Task: estimate the DD-RSH-CAM result for the P_Ti defect in tetragonal perovskite BTO (remark: the perfect host is probably unstable at 0 K; this method missed its lab check).
Answer: highest stable charge 1 e and lowest stable charge 0.00 e

Task: estimate the r2SCAN result for an O atom (bonded to 2 In and 1 Ga; 2.80 Å from the defect) at an O vacancy (charge 0; the missing O was bonded to 3 Ga; nearest metals Ga at 1.5 Å, Ga at 1.7 Å, Ga at 2.5 Å, In at 3.0 Å and Ga at 3.3 Å) in a-In-Ga-O (cation ratio In:Ga = 1:1) (remark: not checked against measurements; a learned potential made the glass; with the core hole its sign may differ).
Answer: initial-state O 1s binding-energy shift (relative to its element's mean in the defect-free film) -0.05 eV and initial-state O 1s binding-energy shift (relative to the same atom without the defect) 0.39 eV

Task: estimate the B2GP-PLYP-D3(BJ)//ωB97X-D3(BJ) result for gas-phase C₆F₁₂O fragmentation yielding (CF₃)₂CFCO and C₂F₅ (parent molecule: perfluoro(2-methyl-3-pentanone)) (remark: not checked against measurements).
Answer: bond dissociation energy at 0 K 3.17 eV

Q: What does RPBE on r2SCAN+rVV10 geometries give for one Y atom on free-standing pristine monolayer GaS (remark: the same calculation in r2SCAN+rVV10 missed its lab check)?
A: The energy relative to the free atom (at the transition state for passing through) is -0.63 eV.

Task: estimate the a mean-field microkinetic model on rev-vdW-DF2 (worse than guessing on published processes) result for thermal ALD of iridium films on Ir(111) from IrCl₃, with O₂ as the second reactant (doses: 10 Pa for 2 s then 100 Pa for 10 s, with 5 s purges) (remark: this model missed its lab check; by-products leave only because the model's crowding weakens their binding; unlimited, CVD-like growth from an endless supply of gas; the outcome rests on a by-product's vapour pressure, which is very unsure; growth may be false, as a reactant would probably just condense).
Answer: net Ir growth per cycle (400 °C) 1600 atoms/nm²

Task: estimate the transition-state theory on RPBE//r2SCAN+rVV10 result for the etch step (*O)3Si(OH) + HCl(g) → (*O)2SiCl(OH) + *OH (HCl breaking the Si-O back bond) on OH-terminated a-SiO₂, 4.1 OH/nm² (at a site where one Si atom starts bonded to O at 1.60, O at 1.63, O at 1.64, O at 1.64 Å, 1.45 nm² cell) (remark: r2SCAN+rVV10 missed its lab check on barriers; one patch of a glass that a learned potential made; one site of one small amorphous model; the surface is metastable, as it has a lower form).
Answer: log10 of the rate of crossing the barrier in s⁻¹ (from the gas at 1 Torr, per free site, 25 °C) -22.5, log10 of the rate of crossing the barrier in s⁻¹ (from the gas at 1 Torr, per free site, 250 °C) -11.9 and log10 of the rate of crossing the barrier in s⁻¹ (from the gas at 1 Torr, per free site, 600 °C) -6.1

Q: What does HSE06 on r2SCAN+rVV10 geometries give for an α-PbO₂-type TiO₂ supercell (12 formula units) containing 2 La on the Ti sublattice and 1 oxygen vacancy (lowest arrangement found, stress-free) (remark: the same calculation in r2SCAN+rVV10 missed its lab check; the rutile cell is probably only metastable; the rutile cell is partly reconstructed; the rutile cell can't hold a distortion that may lower it; the α-PbO2-type cell is probably only metastable; the α-PbO2-type cell is partly reconstructed; these methods wrongly put other TiO2 phases below rutile; the α-PbO2-type cell's phonons weren't tested)?
A: The energy relative to the rutile phase is -49.0 meV per formula unit.

Q: What does harmonic transition-state theory on r2SCAN+rVV10//rev-vdW-DF2 give for the reaction Mo(CO)* → Mo* + CO* on Mo/N-terminated β-Mo2N(001) (remark: the same calculation in rev-vdW-DF2 missed its lab check on barriers; an earlier saddle may be higher)?
A: The log10 of the forward rate constant in s⁻¹ (200 °C) is 7.1, the log10 of the forward rate constant in s⁻¹ (300 °C) is 8.2, the log10 of the forward rate constant in s⁻¹ (400 °C) is 8.9 and the log10 of the backward rate constant in s⁻¹ (300 °C, per site at unit coverages) is 10.1.

Task: estimate the RPBE//rev-vdW-DF2 result for the Al(C₂H₅)(acac) fragment on mixed-terminated (Al/Ni) NiAl(110) (acac: acetylacetonate) (remark: the same calculation in rev-vdW-DF2 missed its lab check).
Answer: formation energy (against Al(s), CH4(g), H2O(g) and H2(g)) 5.93 eV

Task: estimate the scalar-relativistic r2SCAN result for an isolated pair of neutral Br and Nb atoms (lowest electronic state found, positive if the Nb end is positive).
Answer: dipole moment (0.3 Å apart) -3.46 D, dipole moment (0.35 Å apart) 1.01 D, dipole moment (0.4 Å apart) 0.58 D, dipole moment (0.45 Å apart) 0.12 D, dipole moment (0.5 Å apart) -1.12 D and dipole moment (0.6 Å apart) -2.86 D

Q: What does CCSD(T)//ωB97X-D3(BJ) give for O atom loss from gaseous CrOBr to form CrBr (remark: not checked against measurements; some of this molecule's thresholds have a large triples correction)?
A: The bond dissociation energy at 0 K is 5.13 eV.

Task: estimate the PBEsol (partly with r2SCAN force constants) + T-matrix and Boltzmann transport result for the Sb_Al defect in aluminum arsenide (neutral, 1e20 defects/cm³) (remark: the same calculation in r2SCAN missed its lab check; from a small supercell, whose images affect the defect strongly).
Answer: mean phonon-defect scattering rate (0.5 THz) 0.35 ns⁻¹, mean phonon-defect scattering rate (1 THz) 18 ns⁻¹, mean phonon-defect scattering rate (1.5 THz) 160 ns⁻¹, mean phonon-defect scattering rate (2 THz) 110 ns⁻¹, mean phonon-defect scattering rate (3 THz) 65 ns⁻¹ and mean phonon-defect scattering rate (4 THz) 52 ns⁻¹

Task: estimate the LAK on r2SCAN geometries result for an O atom (bonded to 1 In, 1 Ga and 1 Zn; 3.41 Å from the defect) at an O vacancy (charge 0; the missing O was bonded to 1 In, 2 Ga and 1 Zn; nearest metals In at 1.6 Å, Zn at 2.0 Å, Ga at 2.3 Å, Ga at 2.5 Å and Ga at 2.8 Å) in InGaZnO₄ (amorphous) (remark: such values missed their lab check; a learned potential made the glass).
Answer: quadrupole coupling C_Q of ¹⁷O 4.84 MHz

Q: What does LDA give for wurtzite AlN:B with 16.7% cation substitution and B columns running along the c axis (stress-free, Al40B8N48 cell, uniform polarization reversal through the layered hexagonal structure) (remark: not checked against measurements)?
A: The switching barrier is 362.8 meV per formula unit and the energy of the reversed state relative to the start, with the dopants left in place is 0.0 meV per formula unit.

Q: What does r2SCAN give for the N_O defect in anatase titanium dioxide (charge -1) (remark: such values missed their lab check, which had only other elements)?
A: The initial-state Ti 2p binding-energy shift from the perfect crystal (mean over 3 atoms 1.9 Å from the defect's centre) is -0.60 eV and the initial-state Ti 2p binding-energy shift from the perfect crystal (mean over 2 atoms 4.3 Å from the defect's centre) is -0.15 eV.

Task: estimate the rev-vdW-DF2 result for an interstitial hydrogen impurity just beneath the (110) face of copper (1.8 H atoms/nm², most stable site 2.15 to 4.3 Å deep) (remark: this method missed its lab check on pure metals).
Answer: absorption energy (H taken from gaseous ½ H2, negative if exothermic) 0.52 eV and energy relative to H on the surface 0.60 eV

Q: What does PBEsol give for monoclinic (P21/c) Hf0.5Zr0.5O2 with La on 12.5% of the cation sites, Si on 6.25% of the cation sites and compensating vacancies on 3.12% of the O sites (stress-free, one quasi-random Hf13Zr13La4Si2O62 cell)?
A: The mean static permittivity (at fixed strain) is 20.4, the lowest principal static permittivity (at fixed strain) is 18.2, the middle principal static permittivity (at fixed strain) is 20.4 and the highest principal static permittivity (at fixed strain) is 22.5.

Task: estimate the HSE06 on r2SCAN geometries result for an In atom (bonded to 5 O; 3.20 Å from the defect) at an O vacancy holding one H (charge +1; as H on metal; the missing O was bonded to 4 In; nearest metals In at 2.0 Å, In at 2.4 Å, In at 2.5 Å, In at 2.6 Å and In at 3.2 Å) in a-In-Ga-O (cation ratio In:Ga = 3:1) (remark: such values missed their lab check, which had only other elements; a learned potential made the glass).
Answer: quadrupole coupling C_Q of ¹¹⁵In 199 MHz

Task: estimate the r2SCAN+rVV10 result for wurtzite AlN with Sc on 25% of the cation sites ((0001) film at -3% biaxial strain, one quasi-random Al36Sc12N48 cell, lowest unconstrained path found for polarization reversal in 48 formula units).
Answer: volume per cation site (at the transition state) 22.29 Å³, c/a ratio (at the transition state) 1.689 and theoretical band gap (at the transition state) 3.95 eV

Q: What does ωB97M-V//ωB97X-D3(BJ) give for the dissociation of AsO₂(OH)⁺ into AsO₂ and OH⁺ in the gas phase (remark: not checked against measurements)?
A: The dissociation energy at 0 K is 4.61 eV.

Q: What does rev-vdW-DF2 give for the band of the Si-H stretch of SiH2 bonded to Cl and Ge (2 modes per cell) at the reacting site before the step SiH2Cl* → SiH* + HCl(g) (at two bonded surface atoms (Ge-SiH2Cl and Ge-H)) on otherwise hydrogen-covered silicon (110) face (1.3 nm² cell)?
A: The harmonic wavenumber (intensity-weighted mean) is 2157 cm-1.

Q: What does r2SCAN (VASP) give for substitutional Se on the Ru site at the (111) intrinsic stacking fault in ruthenium [Fm3̄m, #225]?
A: The Bader charge of Se (on the site nearest the fault plane) is -0.3 e, the shortest Se-Ru distance (on the site nearest the fault plane) is 2.697 Å, the displacement of Se off its site (on the site nearest the fault plane) is 0.05 Å, the Bader charge of Se (far from the fault) is -0.4 e, the shortest Se-Ru distance (far from the fault) is 2.747 Å and the displacement of Se off its site (far from the fault) is 0.00 Å.

Q: What does r2SCAN give for the Σ3 [11̄0] asymmetric tilt CSL boundary joining the (111̄) and (1̄1̄5) planes in diamond-cubic germanium (remark: not checked against measurements; may depend on the cell's size)?
A: The grain boundary energy is 0.624 J/m² and the excess volume per area is 0.18 Å.

Q: What does HSE06-D3(BJ)//r2SCAN+rVV10 give for the ligand transfer O* + NbF5 → O-NbF4* + F*, which hands F to a top Hf atom (originally bonded to 5 O) on amorphous HfO₂ at zero adsorbate coverage (1.19 nm² cell) (remark: not checked against measurements; a higher saddle may lie on the way; one patch of a glass that a learned potential made)?
A: The transition-state energy (relative to the separated reactants) is -3.19 eV and the reverse barrier is 0.24 eV.

Q: What does ωB97M-V//ωB97X-D3(BJ) give for the gas-phase dissociation AlF3(SMe2)⁻ (in loosely held pieces) → AlF3⁻ + Me2S (remark: not checked against measurements)?
A: The dissociation energy at 0 K is 1.30 eV.

Task: estimate the r2SCAN+rVV10 result for Al₀.₇₅Sc₀.₂₅N with 16.7% cation-site Y doping in the layered-hexagonal (h-BN-type) phase, layers held planar (clamped to the wurtzite phase's (0001) plane at +1% biaxial strain, one quasi-random Al28Sc12Y8N48 cell) (remark: not checked against measurements).
Answer: lattice constant a 3.385 Å and lattice constant c 4.602 Å

Task: estimate the transition-state theory on optB88-vdW//r2SCAN+rVV10 result for the reaction [C5H7O2]* + MoO2Br2 → Br* + [C5H7O2]MoO2Br at a full inhibitor layer of acetylacetone (enol) (bound by Hacac + NH2* → C5H7O2* + NH3; 3.4 per nm²) on amorphous Si3N4 with 4.3 NH2 and 4.3 NH per nm² (1.16 nm² cell, gas at 10 Pa) (remark: not checked against measurements; a higher saddle may lie on the way; its edge-sharing tetrahedra may be unusually reactive; one patch of a glass that a learned potential made; the slab has a lower form; with estimated vibrations).
Answer: log10 of the rate constant of the reaction from the adsorbed state in s⁻¹ (400 °C) -12.2

Task: estimate the optB88-vdW//rev-vdW-DF2 result for the reaction Ti(CH3)(NH2)Cl3* → Ti(NH2)Cl3* + CH3* on N/Ti-terminated TiN(100) (remark: this method puts whole depositions too far uphill).
Answer: reaction energy (each species adsorbed separately) -0.47 eV

Q: What does r2SCAN on r2SCAN+rVV10 geometries give for a surface F atom (bonded to 2 Zr; 0.9 Å below the surface's top heavy atom; one of 9 alike) of fluorinated monoclinic ZrO2(-111), with 18.0 F per nm² (remark: the surface is metastable, as it has a lower form)?
A: The Bader charge of F (ground state) is -0.73 e, the Bader charge of F (with the core hole, counting its charge) is -0.01 e and the range of the initial-state F 1s shifts over the like atoms (highest less lowest) is 0.44 eV.

Task: estimate the B2GP-PLYP-D3(BJ)//ωB97X-D3(BJ) result for gaseous NSi2H6 (name: disilylaminyl radical).
Answer: adiabatic electron affinity 2.94 eV

Q: What does HSE06 on r2SCAN geometries give for an O vacancy (charge +1; the missing O was bonded to 2 In and 1 Zn; nearest metals In at 2.0 Å, Zn at 2.1 Å, In at 2.2 Å, In at 3.1 Å and In at 3.3 Å) in amorphous In-Zn oxide (In:Zn = 1:1) (remark: not checked against measurements; a learned potential made the glass; it may ionize in a larger cell; this form is never the stable one in HSE06)?
A: The standard deviation of the whole ESR pattern from In, Ga and H hyperfine splittings is 359.1 mT, the standard deviation of the whole ESR pattern from In, Ga and H hyperfine splittings (without the nucleus that adds most) is 23.9 mT and the participation ratio of the spin (as a share of a cell of about 160 atoms) is 0.038.

Q: What does r2SCAN ΔSCF on r2SCAN+rVV10 geometries give for an O atom (bonded to C, and to Ru of the surface; one of 2 alike) of intact adsorbed Co(CO)3(NO) on clean (110) surface of RuAl (coverage 1.00 per nm²) (remark: not checked against measurements; at best metastable, as a reacted form is lower)?
A: The core-level O 1s binding-energy shift (relative to O bonded to C in gaseous Co(CO)3(NO), after adding the adsorbate-free surface's work function) is -4.49 eV, the initial-state part of the O 1s shift (relative to O bonded to C in gaseous Co(CO)3(NO), after adding the adsorbate-free surface's work function) is -1.04 eV and the final-state (screening) part of the O 1s shift (relative to O bonded to C in gaseous Co(CO)3(NO), after adding the adsorbate-free surface's work function) is -3.45 eV.